Simulation summary

| Compound | Case | Method | Remark | Substrate–adsorbate bond distance d(F–Zr) [Å] |
|---|---|---|---|---|
| F–Si(100)(2×1) with one Si–F bond per dimer atom | surface F atom (bonded to Zr of the adsorbate; 2.6 Å above the adsorbate-free surface's top heavy atom; one of 2 alike) beside reacted Zr(NMe2)4 (split into C4H12F2N2Zr (with F2 from the slab, with no bond to the surface) and 2 × C2H6N (on Si)), at a coverage of 0.85/nm² | r²SCAN+rVV10 | other products may be lower | 1.96 |